Formula & Space group & Case & Functional & Workfunction [eV] \\
\hline
Sc2Zr4Pb2C5 & P-3m1, no. 164 & (0001) face & r2SCAN & 4.83 \\
HfPb & P4/nmm, no. 129 & (001) face & PBEsol & 4.58 \\
NdNiSi & P4/nmm, no. 129 & (001) face, ISPIN = 1 & r²SCAN+rVV10 & 2.50 \\
Hg4Zr8N7 & P-3m1, no. 164 & (0001) face & r2SCAN & 4.40 \\
YNi3Cu2 & P6/mmm & (30-31) surface, no spin & r2SCAN & 4.00 \\
FeCoP2 & P21/m & (101) surface, no spin & r2SCAN & 5.36 \\
MgTiGa2B3 & P-3m1, no. 164 & (0001) face & r2SCAN & 4.54 \\
BaCaSn2 & P21/m & (001) surface & r2SCAN & 2.00 \\